First-principles data

According to GGA-PBEsol, hexagonal V4C3Si (space group P63/mmc) has a bulk modulus K of 257 GPa.
According to r²SCAN, orthorhombic Tl2CdSe2 (space group Pbam) has a bulk modulus K of 15 GPa.
At the HSE level, rhombohedral MgCd3Te3Se (space group R3m) shows a bulk modulus K of 41 GPa.
Measurements on WS2 (P63/mmc) find a bulk modulus of 61 GPa. At the MACE-MPA-0+D3(BJ) (machine-learned potential) level, 3R-WS2 (space group R3m) shows a bulk modulus K of 60 GPa.